Calculated properties

Within HSE06 on r²SCAN geometries, a hydroxyl's O at interstitial H (charge +1) in amorphous oxide with a metal composition of In:Ga:Zn = 5:1:3 (remark: such values missed their lab check; a learned potential made the glass; some sites aren't minima in HSE06; some sites include a lasting rearrangement of the glass) is found to have a size of the quadrupole coupling C_Q of ¹⁷O (mean over 25 sites) of 4.93 MHz, a size of the quadrupole coupling C_Q of ¹⁷O (lowest of 25 sites) of 3.62 MHz, a size of the quadrupole coupling C_Q of ¹⁷O (highest of 25 sites) of 7.22 MHz, a scatter (1σ) of the size of the quadrupole coupling C_Q of ¹⁷O (over 25 sites) of 1.04 MHz, a size of the quadrupole coupling C_Q of ¹⁷O (mean over the 8 sites where it's bonded to 2 In and 1 Zn) of 5.22 MHz and a size of the quadrupole coupling C_Q of ¹⁷O (mean over the 7 sites where it's bonded to 3 In) of 4.66 MHz.
interstitial C near the interface of nitrided SiO2 on 4H-SiC(11-20) (2.3 Å into the 4H-SiC from interface 2, bonded to 1 C + 1 N + 1 Si at charge +2, bonded to 4 Si at charge -1) was studied in r²SCAN (remark: one site in one model; the defect moves or rebonds away from this site; the same calculation in HSE06 missed its lab check), where its transition level above valence band of 4H-SiC (+1/0) equals 0.80 eV.
antipolar orthorhombic Pbca ZrO2 with cation fractions of 3.12% silicon and 3.12% tin (fully relaxed Zr30SiSnO64 supercell, one special quasi-random structure) was studied in r²SCAN+rVV10, where its effective coordination number of Si equals 4.7, its mean bond length of Si equals 1.767 Å, its effective coordination number of Zr equals 6.8, its mean bond length of Zr equals 2.147 Å, its effective coordination number of Sn equals 6.7 and its mean bond length of Sn equals 2.124 Å.
Within RPBE//rev-vdW-DF2, the reaction SiCl3OCH(CH3)2* → SiCl2OCH(CH3)2* + Cl* on Si/Ti-terminated Ti5Si3(0001) (remark: the program warned about an electronic state; an earlier saddle may be higher; further bonds break past the saddle; the top lies below the separated reactants or products) is found to have an activation barrier from the adsorbed reactant of -0.04 eV and an energy of the transition state relative to the gas-phase reactant of -0.84 eV.
the aqueous first transition state for Si-N bond cleavage of Si(NH2)2(OH)-N(SiH3)2, a Si3N4 cluster, by HF plus HCl (3 further explicit waters, etchant at 1 mol/L, its parts already together, associative path; at this point: Si-F forms and H transfer) was studied in ωB97M-V/SMD//B3LYP-D4, where its Si-N Wiberg bond order (bond to the leaving group) equals 0.76, its intrinsic atomic orbital charge on the central Si equals 1.79 e, its intrinsic atomic orbital charge on the leaving N equals -1.33 e and its Si-F Wiberg bond order (forming bond) equals 0.16.
Within B3LYP-D4/C-PCM, the third transition state in the aqueous cleavage of the Ge-N bond of GeF3-NH2 (a cluster model of the oxidised surface of a nitride of Ge) by H2O2 (keeping its O-O bond) (3 further explicit waters, etchant at 1 mol/L, associative path; at this point: H transfer) is found to have a Ge-N distance (bond to the leaving group) of 1.869 Å and a magnitude of the imaginary frequency of 482 cm-1.
the Si–Si bond-breaking reaction between OH⁻ and SiF3-Si(SiH3)2GeH3, a cluster model for SiGe, in water (3 added explicit waters, c(etchant) = 1 mol/L, along the associative path) was studied in LC-ωPBE-D3(BJ)/SMD//B3LYP-D4 (remark: this method missed its lab check; the change with temperature is unreliable), where its log10 of the Eyring rate per bond in s⁻¹ (80 °C, 1 mol/L of etchant) equals 2.4.
Within binary-encounter-Bethe (BEB) theory on G0W0 levels//ωB97X-D3(BJ), gaseous RhBr4 (name: rhodium tetrabromide) (remark: not checked against measurements) is found to have a peak total electron-impact ionization cross section of 22.6 Å² and an electron energy at the peak of the ionization cross section of 64 eV.
A surface Cl atom (bonded to Si; 3.3 Å above the adsorbate-free surface's top heavy atom) beside reacted ClF3 (split into Cl (on Si), 2 × F (on Si) and Cl2FSi (with Cl2Si from the slab, with no bond to the surface)) on Si(111), with one Cl on each top Si atom (coverage 0.87 per nm²) was studied in r²SCAN+rVV10 (remark: other products may be lower), where its bond length Cl-Si equals 2.01 Å.
Within RPBE//rev-vdW-DF2, the reaction Sc(cyclo[CCHCHCHCH])(Me-amd)(Cp)* → Sc(Me-amd)(Cp)* + cyclo[CCHCHCHCH]* on Sc/Si-terminated ScSi(010) (axes c < a < b) (Me-amd: N,N'-dimethylacetamidinate) (remark: this method puts whole depositions too far uphill; an adsorbate's ring lies on the surface, and has nearly left its metal) is found to have a reaction energy (each species adsorbed separately) of -0.36 eV.
The vacancy-fluorine pair (V_Si–F_O) in zircon (ZrSiO4) (charge 0, spin 1/2, about Cs symmetry, nucleus: Si with 4 O at 1.62 to 1.63 Å, 3.38 Å from the atom with the most spin) was studied in HSE06 (remark: the isotropic part lacks core polarization), where its principal ²⁹Si hyperfine value (smallest in size) equals 0.52 MHz, its principal ²⁹Si hyperfine value (middle in size) equals -0.57 MHz and its principal ²⁹Si hyperfine value (largest in size) equals 0.63 MHz.
Within r²SCAN (VASP), S_Au at the (111) intrinsic stacking fault in Au (Fm-3m) is found to have a Bader charge of S (on the site nearest the fault plane) of -0.3 e, a shortest S-Au distance (on the site nearest the fault plane) of 2.470 Å, a displacement of S off its site (on the site nearest the fault plane) of 0.81 Å, a Bader charge of S (far from the fault) of -0.3 e, a shortest S-Au distance (far from the fault) of 2.510 Å and a displacement of S off its site (far from the fault) of 0.61 Å.
Within PBE0-D3(BJ)//ωB97X-D3(BJ), the gas-phase reaction MoH2Cp2 + cyclo[NHSiH2NHSiH2] → MoH(cyclo[NSiH2NHSiH2])Cp2 + H2 (second reactant: a molecular model of a silazane ring of two Si; surface modeled: silicon nitride) (remark: not checked against measurements; a structure keeps a stray imaginary mode) is found to have an activation enthalpy at 298 K (from separated reactants, singlet path) of 220.3 kJ/mol.
Within r²SCAN with half a core hole, an O atom (neighbours Zn at 1.89 Å (which has 3 O), Zn at 1.99 Å (4 O), In at 2.16 Å (4 O), In at 2.28 Å (6 O); 2.69 Å from the defect) at an O vacancy (charge 0; the missing O was bonded to 2 In and 2 Zn; nearest metals Zn at 1.6 Å, In at 1.9 Å, In at 2.2 Å, Zn at 2.4 Å and In at 3.5 Å) in amorphous In-Ga-Zn oxide (In:Ga:Zn = 2:1:1) (remark: such values missed their lab check; a learned potential made the glass) is found to have a shift of the onset of the O K-edge absorption (relative to the same atom without the defect) of -0.90 eV and a shift of the centroid of the O K-edge absorption (relative to the same atom without the defect) of -0.27 eV.
Within binary-encounter-Bethe (BEB) theory on G0W0 levels//ωB97X-D3(BJ), gaseous In(iPr-fmd)2 (name: bis(N,N'-diisopropylformamidinato)indium) (remark: not checked against measurements) is found to have a total electron-impact ionization cross section at 8 eV of 0.406 Å², a total electron-impact ionization cross section at 10 eV of 1.61 Å², a total electron-impact ionization cross section at 12 eV of 3.36 Å², a total electron-impact ionization cross section at 15 eV of 9.08 Å², a total electron-impact ionization cross section at 20 eV of 20.9 Å² and a total electron-impact ionization cross section at 30 eV of 38.1 Å².
Within r²SCAN, Cu substituting for Si at the coincidence interface of Si-terminated CoSi2(111) with N-terminated WC-type TaN(0001) (one solute atom per 0.86 nm², matched at 7:12 surface cells, rotated by 10.9°, TaN strained by -2.2% and -2.2%) (remark: not checked against measurements; an idealized interface, with no sites tried inside the TaN; a lower structure may exist; the clean interface may be only metastable) is found to have a segregation energy from a substitutional site in bulk CoSi2 (negative if bound) (most stable site) of -1.02 eV.
Within r²SCAN ΔSCF, an O atom (neighbours Ga at 1.83 Å (which has 4 O), Ga at 2.01 Å (5 O), Ga at 2.10 Å (5 O); 2.22 Å from the defect) at an O vacancy (charge +2; the missing O was bonded to 3 Ga; nearest metals Ga at 1.8 Å, Ga at 2.5 Å, Ga at 2.5 Å, Ga at 2.5 Å and Ga at 3.1 Å) in amorphous Ga2O3 (remark: not checked against measurements; a learned potential made the glass; includes a lasting rearrangement of the glass; without the cell's charged background, about 0.2 eV higher per unit of positive charge) is found to have a core-level O 1s binding-energy shift (relative to its element's mean in the defect-free film) of 0.08 eV.
Within r²SCAN with semicore states, an O atom (bonded to 3 In and 1 Ga at 1.90 to 2.29 Å) in non-crystalline In-Ga oxide of metal composition In:Ga = 1:1 (quenched, defect-free, sample ID 8) (remark: such values missed their lab check; a learned potential made the glass) is found to have a quadrupole coupling C_Q of ¹⁷O of 2.31 MHz.
an adlayer of NH on Al-terminated Ni2Al3(10-11) (1.21 nm² cell) was studied in rev-vdW-DF2 (remark: not checked against measurements), where its mean formation energy per adsorbate (0.8 per nm², against NH3(g) and H2(g)) equals -1.26 eV, its mean formation energy per adsorbate (2.5 per nm², against NH3(g) and H2(g)) equals -1.28 eV and its mean formation energy per adsorbate (4.1 per nm², against NH3(g) and H2(g)) equals -1.25 eV.
Within HSE06, interstitial Cl in amorphous In-Ga oxide (In:Ga = 3:1) (at a site where it rests at charge -1 as a chloride ion, with Cl bonded to In at 2.63 Å, In at 2.63 Å, In at 2.75 Å, In at 2.85 Å, Fermi level at the conduction band minimum, against ½Cl2) (remark: a learned potential made the glass; not checked against measurements; one site in one model; includes a lasting rearrangement of the glass) is found to have a formation energy (charge -1) of 0.08 eV.
The tin-lutetium pair (Sn_Hf–Lu_Hf) in monoclinic HfO2 (P2_1/c) (charge state 0, total spin 1/2, approximate point group C1) was studied in r²SCAN on HSE06 geometries, where its net spin on all the Hf atoms equals -0.02 electrons, its net spin on all the Lu atoms equals 0.01 electrons, its net spin on all the O atoms equals 1.01 electrons and its net spin on all the Sn atoms equals -0.01 electrons.
Within r²SCAN+rVV10, the ligand transfer F* + HBr → Br* + HF, which hands Br to a top La atom (originally bonded to 9 F) on (0001) facet of LaF3 (in-plane supercell area: 1.33 nm2) is found to have a Br-La distance at the transition state (a bond that the reaction forms) of 3.81 Å, a H-F distance at the transition state (a bond that the reaction forms) of 1.06 Å, a H-Br distance at the transition state (a bond that the reaction breaks) of 1.78 Å, a F-La distance at the transition state (a bond that the reaction breaks) of 2.83 Å and a lower bound on the transition state's imaginary frequency of 33 cm-1.
P on N's site next to a vacancy of Ga in wurtzite GaN (P63mc) (net spin 0 μB at charge -1 and 1 μB at charge -2) was studied in HSE06 (remark: the same atoms are lower as another defect; a lower electronic state was found; such energies were too low in their lab check), where its vertical photoionization energy (electron release from charge -2) equals 1.56 eV and its vertical emission energy if radiative (hole capture at charge -2) equals 1.65 eV.
Within LAK ΔSCF on r²SCAN geometries, a metal with a share of the trapped electrons at interstitial H (charge -1; with two electrons trapped on metals) in amorphous oxide with a metal composition of In:Ga:Zn = 1:1:4 (remark: not checked against measurements; a learned potential made the glass; most sites may ionize in a larger cell; most sites include a lasting rearrangement of the glass; most sites are probably less stable than at charge +1) is found to have a scatter (1σ) of the core-level Zn 2p binding-energy shift (over 15 sites where that is Zn) of 0.27 eV.
The reaction Si-C + H2S → Si-SH + H-C of one molecule with one Si-C bond in organosilicate glass (SiCOH) with 25% of its bridges as Si-CH2-Si (Si32C16O48H32 model) (unreacted molecule beside one 1.87 Å bond chosen for a low-energy saddle point, where the attacked Si has 2 O and 2 C neighbours and the leaving C has 2 H and 2 Si, its other bonds lying at 109°, 110° and 111° to this one) was studied in r²SCAN+rVV10 (remark: the glass is a bond-switching model), where its distance from the attacked Si to the leaving C equals 1.87 Å, its distance from the attacked Si to the molecule's S equals 3.87 Å, its distance from the molecule's S to the transferred H equals 1.35 Å and its distance from the leaving C to the transferred H equals 5.28 Å.
Within r²SCAN, CrSi2 (P6_222) (C40 crystal, stretched in the [2-1-10] direction, cell otherwise free to relax) (remark: not checked against measurements) is found to have an engineering tensile strain at the peak stress of 17.5 %.
Within LAK on r²SCAN geometries, a Ga atom (bonded to 4 O; 3.96 Å from the defect) at an O vacancy holding one H (charge -1; as H on metal; the missing O was bonded to 2 In, 1 Ga and 1 Zn; nearest metals In at 1.8 Å, Zn at 1.9 Å, Ga at 2.3 Å, In at 2.6 Å and Zn at 3.0 Å) in a-InGaZnO4 (remark: such values missed their lab check; a learned potential made the glass; it may ionize in a larger cell; metals trap two of the electrons, and in HSE06 such forms are almost never as stable as charge +1) is found to have a quadrupole coupling C_Q of ⁷¹Ga of 26.5 MHz.
Within r²SCAN on HSE06 geometries, substitutional rhenium on the aluminum site in alpha-Al2O3 (R-3c) (charge -1, spin 1/2, about C1 symmetry, nucleus: O with 3 Al at 1.81 to 1.93 Å and 1 Re at 2.09 Å, 2.09 Å from the atom with the most spin) is found to have a quadrupole coupling eQVzz/h of ¹⁷O of 2.79 MHz and a net spin on the atom (in its Voronoi cell) of 0.050 electrons.
Within optB88-vdW//rev-vdW-DF2, the reaction O2* → 2 O* on Ru(10-15) precovered with 2.2 tmm per nm² (1.35 nm² cell, tmm: trimethylenemethane) (remark: the same calculation in rev-vdW-DF2 missed its lab check on clean surfaces' barriers; the layer rearranges into a lower form than its reference; an adsorbed state may be short-lived; it may split as it lands; counts from the reactant's rearranged layer; the search may have missed a lower arrangement of the layer; no saddle was found on the path) is found to have an energy of the proposed path's top above the adsorbed reactant of 0.00 eV.
Within LDA + Kubo-Greenwood on PBEsol geometries, randomly distributed Zn_W substitutional defects in W (Im-3m) (3.0 defects per 100 lattice sites, static lattice, directionally averaged) (remark: spin-orbit coupling, which is left out, would probably raise it) is found to have a residual resistivity of 23.2 μΩ cm and a residual resistivity per defect concentration of 7.7 μΩ cm per % of sites.
Within HSE06, a near-interfacial germanium vacancy in a SiO2/Si0.5Ge0.5 heterostructure ((001) orientation, Si0.5Ge0.5 strained to match Si) (9.1 Å deep in Si0.5Ge0.5 from interface 2, site coordinated by 2 Ge and 2 Si) (remark: one site in one model) is found to have a net spin moment (charge state -1) of 1 μB, a shortest distance across the vacancy, Si-Ge (charge state -1) of 3.03 Å and a largest Hirshfeld spin of one atom, on Si (charge state -1) of 0.25 μB.
the product complex of the gas-phase ligand exchange Hf(N(CH3)2)4 + SiH2I2 → Hf(N(CH3)2)3I + SiH2IN(CH3)2 (singlet state) was studied in ωB97M-V//ωB97X-D3(BJ) (remark: not checked against measurements), where its enthalpy at 298 K relative to the separated reactants equals -151.7 kJ/mol.